Computed values

Within r²SCAN, an antimony substitutional on silicon (Sb<sub>Si</sub>) (site 1 of 3) in trigonal ordered Ge<sub>0.75</sub>Si<sub>0.25</sub> (#143) (5.56% Sb doping) is found to have a lattice constant a of 6.886 Å, a lattice constant c of 6.520 Å, a mean distance from the doped site to its 4 nearest neighbours of 2.611 Å and a change in volume per atom of 1.257 %.